| compound | space group | method | remark | Al2S3–Al2Se3 mixing energy (Imm2 endmembers as reference) [meV/atom] |
|---|---|---|---|---|
| Al2Se2S | P1, triclinic | rev-vdW-DF2 | doubtful: it includes the strain energy of another functional's geometry | 5.777 |